First-principles data

PBEsol on HSE06 geometries run on C in Fd-3m, cubic, Be–Sn defect pair (BeC–SnC), charge +1, spin 1/2, about Cs symmetry, nucleus: C with 4 C at 1.52 to 1.56 Å, 1.52 Å from the atom with the most spin, mean of 2 alike finished: isotropic ¹³C hyperfine coupling a = -4.21 MHz, axial ¹³C hyperfine coupling b (A∥ = a + 2b) = 2.42 MHz, net spin on the atom (in its Voronoi cell) = 0.015 electrons
PBEsol on r2SCAN+rVV10 geometries run on shorted thin-film capacitor of wurtzite-structured ZnO(0001) with V-terminated VN(111) as top and bottom electrodes, 8 cation layers thick, rock-salt VN strained to match the film, single domain (remark: the same calculation in HSE06 missed its lab check; an electrode reconstructed; an interface reacted; carriers spilled into the film in r2SCAN+rVV10, so barriers and fields reflect a pinned band edge, not the interface) finished: electron barrier (interface that the polarization points away from) = -1.10 eV, electron barrier (interface that the polarization points toward) = -0.15 eV, hole barrier (interface that the polarization points away from) = 1.81 eV, hole barrier (interface that the polarization points toward) = 0.86 eV
hybrid DFT (HSE06) run on BiSbTe3 in P2/m, Sr on Bi's site, an ordered alloy (remark: this method missed its lab check) finished: highest stable charge = 0.00 e, lowest stable charge = -1 e
DFT (r2SCAN) run on BaF2 in Fm-3m, cubic, cubic fluorite phase, [111] tensile loading, zero lateral and shear stresses finished: volume change (at 1% tensile strain) = 0.4 %, volume change (at 2.5% tensile strain) = 1.0 %, volume change (at 5% tensile strain) = 2.0 %, volume change (at 7.5% tensile strain) = 3.2 %, volume change (at 10% tensile strain) = 4.4 %, volume change (at 12.5% tensile strain) = 5.9 %
r2SCAN+rVV10 run on pristine Ir(111), band of the antisymmetric deformation of CH3 bonded to N (mixed with the umbrella of CH3 bonded to N; the lower in wavenumber of 2 such; one mode per cell) at the reacting site after the step Ti(NMe2)4 → Ti(NMe2)3* + NMe2*, cell covering 1.0 square nanometres (remark: such values missed their lab check in r2SCAN+rVV10; the product may have lower forms) finished: harmonic wavenumber = 1387 cm-1, harmonic wavenumber with D in place of H = 999 cm-1
ωB97M-V without VV10//ωB97X-D3(BJ) run on gaseous TeCl(NiPr2), name: chloro(diisopropylamido)tellurium finished: dipole moment = 3.04 D
DD-r2SCAN run on cubic Sc2O3 in Ia-3, cubic, Sc-site Al (AlSc), Sc site in a shell of 6 O, mean radius 2.12 Å, charge states +1 and 0 with net moments of 1 μB and 0 μB respectively, the 0 state being metastable (remark: from an extrapolated curve; such barriers missed their lab check, and real ones can be far lower) finished: classical capture barrier from the configuration-coordinate curves (hole capture at charge 0) = 0.01 eV, Marcus capture barrier (hole capture at charge 0) = 0.01 eV
transition-state theory with Eckart tunneling on PBE0-D3(BJ)//ωB97X-D3(BJ) run on insertion reaction Ti(CH3)Cl3 + SiF2 → Ti(SiF2CH3)Cl3 in the gas phase (remark: the same calculation in ωB97M-V missed its lab check on rates; may be far slower at low pressure) finished: log10 of the rate constant in cm³ molecule⁻¹ s⁻¹ (100 °C, high-pressure limit) = -14.8, log10 of the rate constant in cm³ molecule⁻¹ s⁻¹ (200 °C, high-pressure limit) = -14.7, log10 of the rate constant in cm³ molecule⁻¹ s⁻¹ (300 °C, high-pressure limit) = -14.6, log10 of the rate constant in cm³ molecule⁻¹ s⁻¹ (400 °C, high-pressure limit) = -14.6
r2SCAN+rVV10 run on a single Co adatom on Cu(111) with a quarter monolayer of C (remark: not checked against measurements; the adatom is metastable, as it's lower once it enters or rearranges the surface; functionals disagree on its spin; the added element's arrangement is assumed) finished: hopping diffusion barrier in the easiest direction = 1.773 eV
r2SCAN ΔSCF on r2SCAN+rVV10 geometries run on bare Si(111), with adatoms and rest atoms (2×2), C atom (in C2H4O2; bonded to 2 O and C, and to Si of the surface) of reacted acetic acid (inserted into a surface Si-Si bond), coverage 0.65 per nm² (remark: the real surface's full reconstruction is left out; other products may be lower) finished: core-level C 1s binding energy (from the vacuum level of the adsorbate-free surface, calibrated to one measured line) = 291.70 eV
r2SCAN ΔSCF on HSE06 geometries run on Al0.25Ga0.75N(0001) with an overlayer of Al2O3, N atom (bonded to 2 Al at 1.89 to 1.90 Å and 2 Ga at 1.96 to 1.97 Å; 3.2 Å from the defect's centre; 4.1 Å into the Al0.25Ga0.75N from the interface at the Ga face (0001) of Al0.25Ga0.75N) at an N vacancy (charge 0; spin moment 1 μB; 4.0 Å into the Al0.25Ga0.75N from the interface at the Ga face (0001) of Al0.25Ga0.75N) in a stack (remark: atoms' shifts narrowly missed their lab check; one small model of the interface; the glass has partly ordered; the mean of any spin-split line) finished: core-level N 1s binding-energy shift (relative to the same atom without the defect) = -0.21 eV
optB88-vdW//rev-vdW-DF2 run on step Zn(C2H5)2* → Zn(C2H5)* + C2H5* on the (110) surface of molybdenum precovered with 2.3 (Cp) per nm², 1.75 nm² of surface per periodic cell (remark: the same calculation in rev-vdW-DF2 missed its lab check on clean surfaces' barriers; no saddle was found on the path; the clean surface's cell may differ in width) finished: energy of the proposed path's top less that on the clean surface, both relative to the gas = 0.19 eV